Mn at the coincidence interface of Cu(111) with two sheets of 2H-MoS2, one solute atom per 1.04 nm², matched at 19:12 surface cells, rotated by 6.6°, MoS2 strained by -0.2% and -0.2% by rev-vdW-DF2 (remark: the same calculation in r2SCAN missed its lab check; an idealized interface, with no sites tried inside the MoS2; includes a transfer of charge that parted faces wouldn't have) → Rice-Wang ΔW$_{sep}$ per solute, solute retained on the cleaved MoS$_{2}$ surface (< 0 embrittling) 2.54 eV
the reaction Ni(iPr-dad)2* → Ni(CH3CH(CH3)NCHCHNC(CH3)CH3)(iPr-dad)* + H* on Ni/Si-terminated NiSi(111) precovered with 0.6 iPr-dad per nm², 1.54 nm² cell, iPr-dad: 1,4-diisopropyl-1,4-diazabutadiene by harmonic transition-state theory on RPBE//rev-vdW-DF2 (remark: the layer rearranges into a higher form than its reference, and a lower one may exist; may be too fast, as any rise to the separated fragments isn't counted; the reactant is unbound in this method, so this means little) → lg(k$_{fwd}$/s⁻¹) at 200 °C 13.0, lg(k$_{fwd}$/s⁻¹) at 300 °C 13.1, lg(k$_{fwd}$/s⁻¹) at 400 °C 13.1
thermal ALD of Mo5Si3 on Si-terminated Mo5Si3(110) from MoCl4, then SiCl4, then H2, doses: 10 Pa for 2 s then 100 Pa for 10 s then 100 Pa for 10 s, with 5 s purges by a mean-field microkinetic model on optB88-vdW//rev-vdW-DF2 (worse than guessing on published processes) (remark: this model missed its lab check; some by-products' volatility is assumed; no growth of Mo5Si3, with solid MoCl2 favoured; that may be false, as this functional puts deposition too far uphill) → net growth per cycle of molybdenum at a deposition temperature of 100 °C 0.00 atoms/nm², net growth per cycle of silicon at a deposition temperature of 100 °C 0.00 atoms/nm²
interfacial N dangling bond backed by two Ga and one Al, with F added, in Si$_{3}$N$_{4}$ on the polar faces of Al$_{0.25}$Ga$_{0.75}$N, 1.1 Å into the Al0.25Ga0.75N from interface 2, the N face, (000-1), of Al0.25Ga0.75N against Si3N4 by HSE06 (remark: one site in one model; a lower structure may be missing; the passivant doesn't stay bonded at the defect; the defect moves or rebonds away from this site; a nearby site is lower; a lower state of another sort isn't counted; its depth differs with its charge; this method missed its lab check) → defect transition level (0/-1) above E$_{V}$ of Al$_{0.25}$Ga$_{0.75}$N 1.28 eV
unsupported ultrathin film of rutile-phase TiO$_{2}$ (P42/mnm) consisting of 10 cation planes parallel to (001), 2×2 cell, with 4 × (O replaced by 2 F) on each face per 84 Å² cell by r2SCAN+rVV10 (remark: not checked against measurements; these methods wrongly put other TiO2 phases below rutile) → formation energy relative to bulk rutile (P42/mnm) phase and gas-phase HF and H$_{2}$O at 0 K -7.1 meV per cation
Pd_4 cluster on a 1T-HfS$_{2}$ monolayer, lowest flat-lying form by r2SCAN+rVV10 → d$_{min}$(Pd-Pd) in the cluster 2.79 Å, shortest adsorbate–S(surface) distance 2.33 Å, sum of the Bader charges of the cluster atoms 0.06 e, net spin magnetization of the cluster by Hirshfeld partitioning 0.0 μ_B, metal–support adhesion energy of the whole cluster, with the free cluster held in its adsorbed shape (positive if bound) 9.85 eV
AlF$_{3}$/α-AlF$_{3}$(01$\bar{1}$2) with one AlF$_{3}$ unit added, ligand transfer F* + B(CH3)3 → CH3* + BF(CH3)2, which hands CH3 to the added Al atom (originally bonded to 5 F), 1.92 nm² cell by ωB97M-V//r2SCAN+rVV10 (remark: not checked against measurements; the product has a lower form) → ΔE$_{rxn}$ (separated reactants → separated products) 0.54 eV, E$_{des}$(product) 0.64 eV
F-43m AlAs with [Cd_Al] = 1.4×10²¹ cm⁻³ (6.25% of Al sites), periodic array of neutral dopants, at the undoped r2SCAN lattice, no spin-orbit coupling by LAK on r2SCAN geometries (remark: the same calculation in HSE06 missed its lab check) → theoretical change in the gap between the host-like VBM and CBM on doping -0.130 eV
ordered Hf$_{0.5}$Zr$_{0.5}$O$_{2}$ (space group No. 7), N atom occupying an O lattice site complexed with a Sr atom occupying a Hf lattice site, polar orthorhombic phase, Hf and Zr in alternate (001) planes, charge 0, spin 1/2, on the O site with 2 Hf and 1 Zr at a mean 2.11 Å, about C1 symmetry by HSE06 → spin population summed over all Hf atoms 0.01 electrons, spin population summed over all N atoms 0.75 electrons, spin population summed over all O atoms 0.25 electrons, spin population summed over all Sr atoms 0.00 electrons, spin population summed over all Zr atoms 0.00 electrons
zinc-blende AsGa, Be atom occupying a Ga lattice site complexed with Li at an interstitial site, in its lowest form at each charge by r2SCAN → algebraically smallest eigenvalue of P$_{ij}$, the elastic dipole tensor, in the 0 charge state (positive if the crystal expands) -2.8 eV, intermediate eigenvalue of the elastic dipole tensor in charge state 0 (positive for lattice expansion) -2.2 eV, largest eigenvalue of the defect force-dipole tensor at charge 0 (positive when the defect expands the lattice) -2.2 eV
amorphous Zr2Al2O7, reaction Zr-O + HBr → Zr-Br + H-O of one molecule with one Zr-O bond, at one 2.03 Å bond picked for a low transition state, with the attacked Zr bonded to 7 O, and the leaving O to 1 Al and 2 Zr at angles of 104° and 129° to the bond by PBE0-D3(BJ) on r2SCAN+rVV10 geometries (remark: a learned potential made the glass) → theoretical supercell bandgap at the Γ point prior to insertion of the molecule 5.81 eV
NH/TiN(111) (1 ML, bulk-continuation N sites), surface Ti atom (bonded to 5 N, and to O of the adsorbate; 1.1 Å below the adsorbate-free surface's top heavy atom; one of 3 alike) beside reacted CO2 (turned into CHNO2 (with NH from the slab, on Ti)), coverage 1.08 per nm² by r2SCAN on r2SCAN+rVV10 geometries (remark: an idealized termination; other products may be lower) → Bader charge on Ti in the ground state 1.93 e, atoms-in-molecules (AIM) charge on Ti with the core vacancy present and its charge counted 1.56 e
Zn$_{2}$SnO$_{4}$ (P$_{4122}$) with Mo/(Mo+Zn) = 3.12% (7.7×10²⁰ cm⁻³), periodic array of neutral dopants, site beside 6 O, at the undoped r2SCAN lattice, no spin-orbit coupling by TASK on r2SCAN geometries (remark: not checked against measurements) → theoretical VBM-referenced mean energy of the in-gap impurity band (IB) for majority spin 1.78 eV, theoretical offset from the valence band maximum to the bottom of the majority-spin in-gap dopant band 1.60 eV, theoretical upper limit of the majority-spin band of impurity gap states above the valence-band maximum (VBM) 1.91 eV, occupancy of the majority-spin in-gap impurity band 100 %, projection of the spin-up (majority) in-gap impurity band onto the Mo atom 78 %, degree of localisation of the majority-spin in-gap impurity band on the atoms neighbouring Mo 13 %
gas-phase ligand exchange between ReF$_{6}$ and Al(CH$_{3}$)$_{2}$Cl to form ReClF$_{5}$ and Al(CH$_{3}$)$_{2}$F by ωB97M-V//ωB97X-D3(BJ) (remark: not checked against measurements; strong spin-orbit coupling is left out) → enthalpy change of the reaction at 298 K -11.1 kJ/mol, Δ$_{r}$G(100 °C, 1 bar) -15.2 kJ/mol, Δ$_{r}$G(200 °C, 1 bar) -16.1 kJ/mol, Δ$_{r}$G(300 °C, 1 bar) -17.0 kJ/mol, Δ$_{r}$G(400 °C, 1 bar) -17.8 kJ/mol
amorphous InGaZnO_x (In/Ga/Zn molar ratio 1/1/4), O atom (bonded to 1 In, 1 Ga and 1 Zn at 1.84 to 2.01 Å), defect-free, quenched sample 6 by HSE06 on r2SCAN geometries (remark: such values missed their lab check; a learned potential made the glass; the sign means little, as η is near 1) → ¹⁷O QCC (C_Q) 5.33 MHz
gas-phase ligand exchange In(CH3)3 + Al(N(CH3)2)3 → In(N(CH3)2)(CH3)2 + Al(N(CH3)2)2(CH3) by collision-limit rate theory on PW6B95-D3(BJ)//ωB97X-D3(BJ) (remark: not checked against measurements; no saddle was found, and the real rate may be far lower; the pair may be trapped as a complex) → log10 k$_{∞}$ at 100 °C (upper limit, k$_{∞}$ in cm³ molecule⁻¹ s⁻¹) -14.4, log10 k$_{∞}$ at 200 °C (upper limit, k$_{∞}$ in cm³ molecule⁻¹ s⁻¹) -13.2, log10 k$_{∞}$ at 300 °C (upper limit, k$_{∞}$ in cm³ molecule⁻¹ s⁻¹) -12.5, log10 k$_{∞}$ at 400 °C (upper limit, k$_{∞}$ in cm³ molecule⁻¹ s⁻¹) -11.9
non-crystalline In-Ga oxide of metal composition In:Ga = 1:5, Ga atom (bonded to 5 O at 1.88 to 2.06 Å), defect-free, quenched sample 4 by HSE06 on r2SCAN geometries (remark: such values missed their lab check; a learned potential made the glass; the sign means little, as η is near 1) → C_Q (e²qQ/h) of ⁷¹Ga -9.4 MHz
hydroxylated alpha-Al$_{2}$O$_{3}$ (0001) carrying 15.3 × 10¹⁴ bridging OH/cm², band of the O-H stretch of hydrogen-bonded OH bonded to two Al (the lower in wavenumber of 2 such; one mode per cell) at the reacting site after the step O-H* + SiPh(OMe)3 → O-SiPh(OMe)2* + MeOH, 1.4 nm² cell by rev-vdW-DF2 (remark: such values missed their lab check in r2SCAN+rVV10; the product may have lower forms) → harmonic normal-mode frequency 3450 cm-1
the aqueous cleavage of the Al-N bond of AlF2(H2O)-NHAl(OH)2(H2O) (a cluster model of AlN) by acid hydrolysis with H3O⁺, 3 further explicit waters, etchant at 1 mol/L, hydrolysis by ωB97M-V/SMD//B3LYP-D4 (remark: this method missed its lab check; the metal has fewer neighbors than in many solids, so may react far more easily than its film; the metal may hold too few waters; ωB97M-V's barriers on metals are below measured ones; forms with a further bridge, which can be much lower, were left out) → largest free energy barrier at 25 °C measured from the reactants or any preceding minimum 62.5 kJ/mol, lg(k/s⁻¹) per bond from Eyring theory at 25 °C and c(etchant) = 1 mol/L 1.8
HfO2/SiO2 on Si0.75Ge0.25(001) strained to Si, Si atom (bonded to 2 Si at 2.33 to 2.34 Å, 1 Al at 2.37 Å and 1 Ge at 2.44 Å; bonded to the added Al; 1.7 Å into the Si0.75Ge0.25 from the Si0.75Ge0.25/SiO2 interface at the channel's upper face) at a Si dangling bond (backed by one Ge, one O and one Si) with Al in place of the Si (charge 0; 0.7 Å into the Si0.75Ge0.25 from the Si0.75Ge0.25/SiO2 interface at the channel's upper face) in a stack by PBEsol ΔSCF on HSE06 geometries (remark: atoms' shifts narrowly missed their lab check; one small model of the interface; the alloy is an ordered stand-in; the frozen core made Si's shifts 12% too large in test molecules) → Si 2p XPS peak shift towards higher binding energy from the mean peak position inside defect-free Si$_{0.75}$Ge$_{0.25}$ -0.38 eV, initial-state (IS) core-level shift ΔE$_{IS}$ of Si 2p, with the mean binding energy inside the defect-free Si$_{0.75}$Ge$_{0.25}$ taken as zero -0.45 eV, Si 2p CLS, final-state term (zero at the mean line inside defect-free Si$_{0.75}$Ge$_{0.25}$) 0.07 eV
amorphous InGaZnO_x (In/Ga/Zn molar ratio 2/1/3), O atom (bonded to 2 In and 2 Zn; 3.61 Å from the defect) at interstitial H (charge -1; as a hydroxyl; nearest metals Zn at 2.6 Å, Zn at 2.6 Å, In at 2.6 Å, In at 2.8 Å and In at 2.8 Å) by LAK on r2SCAN geometries (remark: such values missed their lab check; a learned potential made the glass; it may ionize in a larger cell; metals trap two of the electrons, and in HSE06 such forms are almost never as stable as charge +1; includes a lasting rearrangement of the glass) → ¹⁷O QCC (C_Q) -2.93 MHz
bilayer of MoSiGeN4 (N-Ge-N-Mo-N-Si-N from the bottom) on WSi2N4 in AbBcBbA CbBaBbC stacking, sites lettered from the bottom, anions in capitals, strained to a common lattice by rev-vdW-DF2 (remark: not checked against measurements) → energy relative to the AbBcBbA BaAcAaB stacking 34.99 meV per unit cell, vdW gap d$_{vdW}$ (atomic plane to atomic plane) 3.054 Å, electrostatic potential step Δφ across the slab (vacuum above minus below) 546.7 mV, interlayer C-mode frequency (rigid-layer approximation) 8.9 cm-1, rigid-layer LBM frequency 26.3 cm-1
gas-phase dissociative ionization e⁻ + Mo(MeCp)(CO) → Mo(MeCp) + CO⁺ + 2 e⁻ by CCSD(T)//ωB97X-D3(BJ) (remark: not checked against measurements; some of this molecule's thresholds have a large triples correction; a ground state's spin is unsure) → thermodynamic threshold energy at 0 K 16.35 eV
Ru(0001)-(2×2)-O (hcp hollow, 1/4 ML), gain peak (mostly the antisymmetric C-H stretch of CH3 bonded to Pt; the lower in wavenumber of 2 such) in the infrared difference spectrum (after less before, reacting groups only, field normal to the surface, 20 cm-1 line width) of the step Pt(MeCp)Me3 → C9H15Pt* + H* (Pt(MeCp)Me3 dissociates at a C-H bond of the ring's methyl), 1.0 nm² cell by r2SCAN+rVV10 (remark: such values missed their lab check in r2SCAN+rVV10; the product may have lower forms) → harmonic normal-mode frequency 3090 cm-1
reaction Sc(cyclo[CCHCHCHCH])CpCl* → ScCpCl* + cyclo[CCHCHCHCH]* on Al/Sc-terminated Al3Sc(111) by harmonic transition-state theory on r2SCAN+rVV10//rev-vdW-DF2 (remark: the same calculation in rev-vdW-DF2 missed its lab check on barriers; an adsorbate's ring lies on the surface, and has nearly left its metal) → lg(k$_{fwd}$/s⁻¹) at 200 °C 5.5, lg(k$_{fwd}$/s⁻¹) at 300 °C 6.8, lg(k$_{fwd}$/s⁻¹) at 400 °C 7.7
amorphous In-Zn oxide (In:Zn = 1:5), Zn atom (bonded to 4 O; 2.75 Å from the defect) at an O vacancy (charge +2; the missing O was bonded to 1 In and 3 Zn; nearest metals Zn at 2.4 Å, Zn at 2.5 Å, Zn at 2.7 Å, Zn at 3.1 Å and In at 3.1 Å) by r2SCAN (remark: such values missed their lab check; a learned potential made the glass; includes a lasting rearrangement of the glass; the sign means little, as η is near 1) → ⁶⁷Zn quadrupole coupling C_Q (eQV_zz/h) -31.7 MHz, EFG asymmetry parameter η 0.90
amorphous InGaZnO_x (In/Ga/Zn molar ratio 5/1/6), O atom (bonded to 1 In, 1 Ga and 2 Zn; 2.99 Å from the defect) at an O vacancy (charge +2; the missing O was bonded to 1 In, 1 Ga and 2 Zn; nearest metals Zn at 1.9 Å, Zn at 2.2 Å, Ga at 2.4 Å, In at 2.6 Å and Zn at 3.1 Å) by r2SCAN (remark: not checked against measurements; a learned potential made the glass; without the cell's charged background, about 0.2 eV higher per unit of positive charge; with the core hole its sign may differ) → O 1s binding energy shift in the initial-state approximation, relative to the O mean in the pristine film 0.81 eV, initial-state O 1s core-level shift (CLS) from the same atom's binding energy in the pristine structure 0.23 eV
AlRu (space group No. 221), interstitial O paired with Si substituting for Al, CsCl type structure, 108-site supercell by r2SCAN → distance between the silicon and oxygen atoms in the most energetically favorable arrangement found 4.46 Å
non-crystalline In-Ga oxide of metal composition In:Ga = 1:1, O atom (bonded to 1 In and 2 Ga; 2.58 Å from the defect) at interstitial H (charge -1; as H on metal; nearest metals In at 1.8 Å, In at 2.1 Å, Ga at 2.7 Å, In at 3.2 Å and Ga at 3.4 Å) by r2SCAN (remark: not checked against measurements; a learned potential made the glass; usually not the lowest form at this charge; includes a lasting rearrangement of the glass; without the cell's charged background, about 0.2 eV higher per unit of positive charge; with the core hole its sign may differ) → O 1s binding energy shift in the initial-state approximation, relative to the O mean in the pristine film -0.62 eV, initial-state O 1s core-level shift (CLS) from the same atom's binding energy in the pristine structure -0.16 eV
3C-CSi, vanadium atom occupying a C lattice site, charge +1, 2 unpaired electrons, V relaxed off the site, like an interstitial beside a vacancy by r2SCAN → V off-site displacement Δr 1.31 Å
(2×2) phase of fcc-site O on Ir(111) at 1/4 ML coverage, surface Ir atom (bonded to O and 9 Ir, and to O of the adsorbate; 1.1 Å below the adsorbate-free surface's top heavy atom; one of 2 alike) beside intact adsorbed HCHO, coverage 0.98 per nm² by r2SCAN on r2SCAN+rVV10 geometries (remark: at best metastable, as a reacted form is lower) → Bader charge on Ir in the ground state 0.42 e, atoms-in-molecules (AIM) charge on Ir with the core vacancy present and its charge counted 0.24 e
reaction HI* → H* + I* on Al/Rh-terminated RhAl(110) precovered with 7.9 P per nm², 1.01 nm² cell by optB88-vdW//rev-vdW-DF2 (remark: the same calculation in rev-vdW-DF2 missed its lab check on clean surfaces' barriers; the layer has a lower arrangement that the search missed; the search may have missed a lower arrangement of the layer; no saddle, as the path falls straight to the products; a reactant or product has no intact minimum) → peak energy of the proposed reaction pathway with respect to the gaseous reactant -0.51 eV